Calculated properties

When Zn2PbSeTe2 (P3m1) is calculated with HSE, the density of states within about 0.2 eV of the Fermi level is 0.076 states/eV per atom.
We ran rVV10 on C4F12P2 (P-1) and found that its bulk modulus is 12 GPa.
We ran rVV10 on LaHCl2 (P6_3/mmc) (remark: without LO-TO splitting) and found that its highest zone-center phonon is 1076 cm-1.
We ran HSE on Co2IrNb (P4/mmm) (+1.6% (110) biaxial strain, out-of-plane dimension fixed) and found that its lowest optical phonon at the zone centre (negative if imaginary) is 145.5 cm⁻¹.
When Sn2MgS2Se (Immm) is calculated with mTASK (remark: doubtful), the hole mass (harmonic mean over directions) is 0.312 m_e.
When Ta3P5 (Cmcm) (ε_biax = +3% in the (010) plane) is calculated with TM (remark: doubtful: this method may have relaxed the cell to another structure than the given one), the density of states within about 0.4 eV of the Fermi level is 0.409 states/eV per atom, the energy relative to the unstrained cell is 0.627 meV/atom and the mean in-plane stress, positive in tension is 3.311 GPa.
We ran HSE on AlB3NAs3 (Pm) and found that its density of states within about 0.2 eV of the Fermi level is 0.179 states/eV per atom.
When Al4NiLaGe2 (R-3m) (ε_biax = -1% in the (0001) plane) is calculated with r²SCAN, the lowest optical phonon at the zone centre (negative if imaginary) is 87.21 cm⁻¹.